Calculated properties

Compound; Space group; System; Functional; Remark; E_vac − E_CBM [eV]; measured
WMoO4; -; sheet; PBEsol+U; -; 5.5; -
TiPt2Te2Se4; -; sheet; r²SCAN; doubtful; 4.4; -
polar orthorhombic zirconium oxide; -; (100)-oriented surface, 10.5 Å slab; r²SCAN; -; 3.6; ZrO2 (phase not stated): electron affinity 2.5 eV
Cu2WP2Cl2; -; Ta incorporated on the W sublattice (Ta_W) in a sheet, sublattice concentration 1/4; r²SCAN; doubtful; 4.2; -
NbSiC2; P3m1; (11-20)-oriented surface, 4.8 Å slab; PBE; -; 4.3; -
GaAlP2; P3m1; (11-20)-oriented surface, 7.6 Å slab; HSE06+D3(BJ); -; 3.6; -
cuprous chloride; P42/ncm; ultrathin sheet, 1 ML; LDA; -; 3.6; -
rosiaite-type lead metaantimonate; -; (11-20)-oriented surface, 5.4 Å slab; PBE; -; 4.4; -
SnGeHf2O6; -; sheet; PBEsol+SOC; doubtful; 2.9; -
Pb4SnSe4Te; R3m; (11-20)-oriented surface, 4.3 Å slab; PBEsol; -; 3.4; -
In2SeS; P-3m1; ultrathin sheet, 3L; PBE+D3; doubtful; 5.0; -
KMgAs; P63mc; (11-20)-oriented surface, 8.9 Å slab; PBEsol; -; 2.0; -
CsI3; Pnma; (001) surface, 5.0 Å film; PBEsol; -; 3.9; -
Hg3ZnSe2Te2; Cm; (010)-oriented surface, 4.4 Å slab; r2SCAN+rVV10; -; 3.7; -
ZnO; P42/mnm; (100) surface, 11.1 Å film; PBEsol; -; 4.8; ZnO (P63mc): electron affinity 4.2 eV (approximate)
Al2AsSb; P3m1; (11-20)-oriented surface, 8.4 Å slab; HSE06@PBE; -; 3.6; -